Simulation summary

Crystal, Symmetry, Functional, ΔHf [eV atom⁻¹]
Rb5UF9, Cmc21, r2SCAN+U, -3.35
triclinic C15H13ClN4O, P-1, r2SCAN+rVV10, -0.05
monoclinic AgCoTeO6, Cc, r2SCAN+U, -0.84
orthorhombic LaMgIrIn3, Pmma, r²SCAN, -0.61
tetragonal Sc2HfPt9, P4/mmm, r²SCAN, -1.14
LaMg16Al12, R3m, r²SCAN, -0.06
2H-barium manganite, P63/mmc, r2SCAN+U, -2.54
YCo5Ge3, Cmcm, r²SCAN, -0.25
hexagonal NdZnSn, P63/mmc, r²SCAN, -0.74
orthorhombic SrLaCuTe3, Cmcm, r2SCAN+rVV10, -1.46
hexagonal YbIF, P-62m, r2SCAN+rVV10, -2.63
orthorhombic V3ZnN, Cmcm, r²SCAN, -0.65
Hf2Mn2Si2C, C2/m, r²SCAN, -0.60
tetragonal Ba2Mg4GaSn3, P-4m2, r²SCAN, -0.52
orthorhombic C2H8N2S2Zn2, Pbca, r2SCAN+rVV10, -0.42
monoclinic NH4GdP4O12, C2/c, r²SCAN, -2.15